r2SCAN+rVV10 run on titania(B) in C2/m finished: magnetization M = 0.0 μ_B/atom
G0W0@r2SCAN, with spin-orbit coupling where it matters, at 300 K run on Ga2Si3O9 in P-1, start: r²SCAN, carriers: electrons finished: DOS mass of electrons mde from G0W0 quasiparticle bands = 0.38 m0